First-principles data

Within rSCAN, AgLa₃N₃ in P4/mmm is found to have a calculated band gap of 0.0 eV.
Al₃Ga₂P₈Sc₃ in Cmm2 (+0.8% biaxial strain in the (001) plane) was studied in HSE06, where its calculated band gap equals 1.7 eV.
Within HSE06, AsMg₂N₃ in Cmc2₁ is found to have a calculated band gap of 4.2 eV.
Within r2SCAN+rVV10, TiTaW3 in Fmm2 is found to have a calculated band gap of 0.0 eV.